formula	symmetry	theory	remark	result
orthorhombic RbMnScSe$_3$	Cmcm	r2SCAN+rVV10 shifted to the HSE06 gap	-	a-axis refractive index at 589 nm 2.75; refractive index at 589 nm for light polarized along b 2.39; refractive index n in the crystallographic c direction at λ = 589 nm 2.81
monoclinic Ti$_8$C$_4$N$_3$	C2/m	DFT-r2SCAN	metallic, and in good metals electrons carry most of the heat	Wiedemann–Franz estimate of κ$_e$ at room temperature 30 W/(m·K); ratio of bulk to shear moduli (K/G) 1.38; compressional wave velocity 9.91 km/s; S-wave velocity V$_S$ 6.02 km/s; average sound speed v$_{avg}$ 6.65 km/s; Debye temperature 905 K; glass limit of κ$_{lat}$ 2.6 W/(m·K)